Calculated properties

With HSE06, we obtain for 2H delafossite AuAlO2 a calculated direct band gap of 2.59 eV.